Calculated properties

At the r²SCAN level, Cl on O's site in amorphous InGaZnO4 (at an O site originally bonded to Ga at 1.82 Å, Zn at 2.01 Å, In at 2.11 Å) (remark: a learned potential made the glass; not checked against measurements; one site in one model) shows a reaction energy of filling the O vacancy (negative if favourable) (from ½Cl2, charge 0 when empty and +1 when filled, Fermi level at the conduction band minimum) of -2.13 eV and a reaction energy of filling the O vacancy (negative if favourable) (from ½Cl2, charge +2 when empty and +1 when filled, Fermi level at the conduction band minimum) of -2.32 eV.